Calculated properties

At the r2SCAN on HSE06 geometries level, Ga at the Hf position paired with a missing O atom in hafnium zirconium oxide (HfZrO4) (space group Pc) (polar orthorhombic phase, Hf and Zr in alternate (001) planes, charge 0, spin 1/2, on the O site with 2 Hf and 1 Zr at a mean 2.11 Å, about C1 symmetry, nucleus: Zr with 6 O at 2.01 to 2.19 Å, 3.98 Å from the atom with the most spin) (remark: this charge is never the stable one; the isotropic part is numerically unsure by about 3 MHz; the isotropic part lacks core polarization; in a test radical the isotropic part was over 25% off the all-electron value) shows an isotropic hyperfine parameter a for zirconium-91 of -15.5 MHz. At the DFT (r2SCAN) level, N on O's site next to Sn on In's site in InGaZnO4 (space group P2/m) (with its cations ordered, on the In site with 6 O neighbours at a mean 2.19 Å and the O site with 3 In + 1 Zn neighbours at a mean 2.12 Å, net spin 2 μB at charge +2 and 1 μB at charge +1, in a metastable form at charge +1) (remark: one charge is never the lowest (negative U); the pair isn't bound at some charges; one charge would lose its carrier to a band; from an extrapolated curve; such values missed their lab check) shows an energy released on relaxing charge state +2 from the equilibrium geometry of charge state +1 to its own of 0.56 eV and a Huang-Rhys parameter for charge state +2, from the relaxed geometry of charge state +1 of 18. At the hybrid DFT (HSE06) level, Li at the Mg position paired with Na at the Mg position in rock-salt MgO (charge 0, spin 1, about C2v symmetry, nucleus: O with 5 Mg at 2.07 to 2.13 Å and 1 Li at 2.11 Å, 3.02 Å from the atom with the most spin, mean of 2 alike) (remark: HSE06, which gave the structure, may spread the hole too far) shows a ¹⁷O A_iso of -4.91 MHz, an anisotropic ¹⁷O hyperfine coupling constant b (A∥ = a + 2b) of -5.80 MHz, a ¹⁷O nuclear quadrupole coupling e²Qq/h of -1.39 MHz, an asymmetry parameter η of 0.27, a Voronoi atomic spin population ρ of 0.083 electrons and a local s-channel spin population (PAW-sphere projection) of 0.002 electrons. At the LAK on r2SCAN geometries level, an O atom (bonded to 1 In and 2 Zn; to 2 In and 2 Zn without the defect; 3.39 Å from the defect) at an O vacancy holding two H (charge +2; as one H on metal and a hydroxyl; the missing O was bonded to 1 In and 2 Zn; nearest metals Zn at 1.7 Å, In at 2.1 Å, Zn at 2.5 Å, In at 3.4 Å and In at 3.5 Å) in a-In-Zn-O (cation ratio In:Zn = 2:1) (remark: such values missed their lab check; a learned potential made the glass) shows a nuclear quadrupole coupling constant C_Q of ¹⁷O of 4.35 MHz.